Computed values

When Sr2ScSbO6 (I4/m) is calculated with MACE-MPA-0 (machine-learned potential), the lowest optical phonon at the zone centre (negative if imaginary) is -59.88 cm⁻¹.
We ran HSE06 on NiWP2 (P63/mmc) and found that its volume is 13.2 Å³ per atom.
We ran PBEsol on PdNi8 (I4/mmm) and found that its elastic constant C13 is 182.8 GPa, its elastic constant C33 is 306.1 GPa, its elastic constant C44 is 138.4 GPa, its largest spin moment on one atom is 0.691 μB, its Poisson's ratio (Hill average) is 0.305 and its longitudinal speed of sound in a polycrystal is 6.062 km/s.
We ran LDA on CdI2-type VTe2 (ε_biax = -1.5% in the (0001) plane) and found that its density of states within about 0.2 eV of the Fermi level is 0.859 states/eV per atom, its mean Fermi velocity is 2.719 10⁵ m/s, its spin polarisation near the Fermi level is -0.88 % and its largest spin moment on one atom is 0.478 μB.
When Au3AgZn2 (P4/mmm) (constrained to the Au3AgCu2 lattice) is calculated with MACE-MPA-0 (machine-learned potential) (remark: without LO-TO splitting), the highest zone-center phonon frequency is 172 cm⁻¹.
When MgDyAlPb2 (P3m1) is calculated with HISS, the net magnetic moment is 0.86 μB per atom.
We ran HSE06 on Pt9Al2Ga (P-3m1) (remark: without LO-TO splitting) and found that its highest zone-center phonon frequency is 236 cm⁻¹.
We ran LDA on ordered Sc0.5In0.5N (Cm) (remark: doubtful: it includes the strain energy of another functional's geometry) and found that its formation energy is -1.09 eV per atom.
When ordered AlSiTe0.75S0.25 (Pm) is calculated with r2SCAN+rVV10, the mean distance from Te to its 3 nearest neighbours is 2.638 Å and the mean distance from S to its 3 nearest neighbours is 2.368 Å.
We ran optB88-vdW on LiPdH (P4/mmm) and found that its resistivity times mean free path, ρλ (along c) is 14.72 10⁻¹⁶ Ω m².
When YSc3InN5 (Imm2) is calculated with DD-r2SCANH+SOC, the calculated smallest direct gap is 1.834 eV.
When PtH2Br2 (Cmmm) is calculated with RPA@r2SCAN (remark: doubtful: it includes the strain energy of another functional's geometry), the formation energy is 0.13 eV per atom.
When ordered Ga0.8In0.2As (I-4m2) is calculated with GFN1-xTB (tight binding) (remark: without LO-TO splitting), the highest zone-center phonon frequency is 254 cm⁻¹.
We ran rVV10 on InSiTe3 (C2/m) (remark: without LO-TO splitting) and found that its highest zone-center phonon frequency is 447 cm⁻¹.
We ran PBEsol+D3(BJ) on InBiS4 (P2/c) (remark: doubtful: it includes the strain energy of another functional's geometry) and found that its formation energy is -0.34 eV per atom.
When Zr6PtPd (Pm-3) is calculated with HISS, the volume is 20.3 Å³ per atom.